{"formula": "HfP2O6Cl2", "sg": "P-3m1", "xc": "MS2", "remark": "doubtful: it includes the strain energy of another functional's geometry", "formation energy [eV/atom]": -2.3}
{"formula": "Au6Cu2In", "sg": "Immm, no. 71", "xc": "DFT (LDA)", "remark": "doubtful: it includes the strain energy of another functional's geometry", "formation energy [eV/atom]": 0.0}
{"formula": "Li2TlICl2", "sg": "I-42m", "xc": "DFT-r2SCAN", "formation energy [eV/atom]": -1.6}
{"formula": "As3Ir2La2PRu2", "sg": "C2, no. 5", "xc": "DFT-PBEsol", "formation energy [eV/atom]": -0.8}
{"formula": "SbSc5Te4", "sg": "I4/m, no. 87", "xc": "DFT-HSE06", "remark": "doubtful: it includes the strain energy of another functional's geometry", "formation energy [eV/atom]": -1.2}
{"formula": "B2CRh2Th", "sg": "I4/mmm, no. 139", "xc": "DFT-PBEsol", "formation energy [eV/atom]": -0.7}
{"formula": "Z phase (CrNNb)", "xc": "DFT-r2SCAN", "formation energy [eV/atom]": -0.8}
{"formula": "scheelite-type CaMoO4", "sg": "I41/a", "experiment": "formation enthalpy -1546 kJ/mol, or -2.6705 eV/atom (tetragonal, 298 K)", "xc": "vdW-DF2", "remark": "doubtful: it includes the strain energy of another functional's geometry", "formation energy [eV/atom]": -2.9}
{"formula": "Mg3Pd2RuSn3", "sg": "P-62m, no. 189", "xc": "DFT-r2SCAN", "formation energy [eV/atom]": -0.4}
{"formula": "ScIn3Cr2O12", "sg": "Amm2", "xc": "DFT-r2SCAN", "formation energy [eV/atom]": -2.0}
{"formula": "Br6Rb2Zr", "sg": "Fm-3m, no. 225", "xc": "DFT (LDA)", "remark": "doubtful: it includes the strain energy of another functional's geometry", "formation energy [eV/atom]": -1.9}
{"formula": "Cu2NiO5Si", "sg": "C2/m, no. 12", "xc": "r2SCAN+rVV10", "remark": "doubtful: it includes the strain energy of another functional's geometry", "formation energy [eV/atom]": -1.6}
{"formula": "Al3Co4Ga5", "sg": "P-43m, no. 215", "xc": "SCAN", "remark": "doubtful: it includes the strain energy of another functional's geometry", "formation energy [eV/atom]": -0.2}
{"formula": "CrNTa", "sg": "P31m, no. 157", "xc": "r2SCAN+rVV10", "remark": "doubtful: it includes the strain energy of another functional's geometry", "formation energy [eV/atom]": -0.6}
{"formula": "Pb5SSe2Te2", "sg": "Imm2, no. 44", "xc": "SevenNet-l3i5 (machine-learned potential)", "formation energy [eV/atom]": -0.5}
{"formula": "spinel CdIn2O4", "sg": "Fd-3m", "xc": "SCAN+rVV10", "formation energy [eV/atom]": -1.7}